Simulation summary

eriochalcite (H<sub>4</sub>CuO<sub>2</sub>Cl<sub>2</sub>), at 7.5 GPa | PBEsol0 | net spin moment 0.11 μB/atom
trigonal Co<sub>6</sub>NiSn<sub>2</sub>Si<sub>2</sub> (P3m1, #156), on the lattice of Co6NiGe2Si2 | HSE06 | net spin moment 0.68 μB/atom
monoclinic Cr<sub>2</sub>Ti<sub>3</sub>O<sub>8</sub> (C2/m, #12) | r²SCAN (remark: doubtful: the cells may be in different spin or electronic states, so their differences needn't come from the stated change) | net spin moment 0.46 μB/atom
monoclinic MnHgF<sub>2</sub> (C2/m, #12), +1% biaxial strain in the (001) plane | HSE06 | net spin moment 0.00 μB/atom
orthorhombic Co<sub>2</sub>AgRu<sub>4</sub> (Imm2, #44) | LDA | net spin moment 0.19 μB/atom
tetragonal Fe<sub>5</sub>GaIn<sub>2</sub> (P4/mmm, #123), at 10 GPa | r²SCAN | net spin moment 1.57 μB/atom
tetragonal CoPt<sub>2</sub> (I4/mmm, #139), on the lattice of CoCu2 | GGA-PBEsol | net spin moment 0.66 μB/atom
Cr2Co3Ir3 (Fmmm) | HSE06 (remark: doubtful: the cell isn't fully relaxed) | net spin moment 1.52 μB/atom
cubic MnRuZnGa (F-43m, #216), spins parallel | GGA-PBEsol | net spin moment 0.80 μB/atom
tetragonal RuCo<sub>4</sub>Ga<sub>3</sub> (P4/mmm, #123) | r²SCAN (remark: doubtful) | net spin moment 0.42 μB/atom
trigonal CrVZrN<sub>3</sub> (P3m1, #156), +1.5% biaxial strain in the (0001) plane, other dimensions held | r²SCAN | net spin moment 0.75 μB/atom
CoNi3Al2 (P4mm) | r²SCAN | net spin moment 0.28 μB/atom
CsReCl6 (R-3m) | TASK | net spin moment 0.25 μB/atom
Pt7Co (I4/mmm) | LDA (remark: not the ground state) | net spin moment 0.00 μB/atom
GdCoPbSi2 (Aem2), at 2.5 GPa | r²SCAN | net spin moment 1.39 μB/atom
TaWMo2Co12 (P-6m2), +2% biaxial strain in the (0001) plane | GGA-PBEsol | net spin moment 0.16 μB/atom
tetragonal UPt<sub>2</sub>In (I4/mmm, #139), +2% biaxial strain in the (001) plane | LDA (VWN) | net spin moment 0.00 μB/atom
USn (R-3m), +0.8% uniaxial strain along [0001] | GGA-PBEsol | net spin moment 1.03 μB/atom
Ti4Nb4Mo4CoCu3 (P-43m) | r²SCAN | net spin moment 0.09 μB/atom
monoclinic V<sub>3</sub>SnO<sub>8</sub> (P2, #3), +2.25% biaxial strain in the (100) plane, other dimensions held | HSE06 | net spin moment 0.25 μB/atom
D019 Fe<sub>3</sub>Ga (P6<sub>3</sub>/mmc, #194), spins parallel | GGA-PBEsol | net spin moment 1.59 μB/atom
FeRh4AuGa2 (P4/mmm), +3% biaxial strain in the (001) plane | r²SCAN | net spin moment 0.63 μB/atom
orthorhombic ordered MnGa<sub>0.25</sub>Al<sub>0.75</sub> (Pmmm, #47), spins ferromagnetic | MVS | net spin moment 1.55 μB/atom
orthorhombic MnCr<sub>6</sub>Ga<sub>6</sub> (Immm, #71) | LDA (VWN) | net spin moment 0.30 μB/atom